Simulation summary

Crystal; Symmetry; System; Method; Remark; Result
Pd4AgSn; C2/m; -; DFT-r2SCAN; -; "lattice constant a 8.962 Å; unit-cell parameter b 3.887 Å; lattice parameter c 5.816 Å; crystallographic density Dx 11.26 g/cm³; average nearest-neighbor distance ⟨dNN⟩ 2.795 Å; ∠(a, c) of the conventional cell 108.2 degrees"
Au2Ag3; C2/m; -; MACE-MPA-0 (machine-learned potential); -; E_form -0.1 eV atom⁻¹
tetragonal CaMgP; I4/mmm; Mg-site Pb, 1 in 10; DFT-HSE06; doubtful: it includes the strain energy of another functional's geometry; ΔE_sub 1.6 eV
Mo2SeS3; Pm; sheet, 3 layers; HSE06+D3; -; "average nearest-neighbor distance ⟨dNN⟩ 2.401 Å; geometric thickness (center to center of the outermost atoms) 15.94 Å; average layer-to-layer distance 6.346 Å"